Simulation summary

When a (001)-oriented surface of FeCoB8 in P-4m2 is calculated with DFT (r2SCAN), the surface energy is 0.56 J/m². When a (11-28)-oriented surface of TiBeGa in P63/mmc is calculated with DFT (r2SCAN), the surface energy is 2.08 J/m². When a (100)-oriented surface of β-NaFeO2-type magnesium silicon nitride is calculated with DFT (LDA), the surface energy is 2.20 J/m². We ran r²SCAN+rVV10 on a (10-13)-oriented surface of GeSiTe3 in P-31m and found that its surface energy is 0.26 J/m². We ran DFT (r2SCAN) on a (001)-oriented surface of BaMgSe2 in Pnma and found that its surface energy is 0.54 J/m². We ran DFT (r2SCAN) on a (20-25)-oriented surface of molybdenum diboride in R-3m and found that its surface energy is 2.99 J/m². We ran DFT (r2SCAN) on a (211)-oriented surface of Sc4Si3 in I-43d and found that its surface energy is 1.57 J/m². We ran DFT (r2SCAN) on the (100) surface of CaMgPd in Pnma and found that its surface energy is 0.90 J/m². When a (10-11)-oriented surface of MgZrAs2 in P63mc is calculated with DFT (r2SCAN), the surface energy is 0.95 J/m². When the (01-15) surface of Ti2OsIr2Ge2 in R3m is calculated with DFT (r2SCAN) (remark: may be polar), the surface energy is 2.08 J/m². We ran r²SCAN+rVV10 on the (110) surface of KNdCl4 in P4/mmm and found that its surface energy is 0.35 J/m². We ran DFT (r2SCAN) on a (100)-oriented surface of cubic trizirconium tetranitride (remark: may be polar) and found that its surface energy is 2.00 J/m².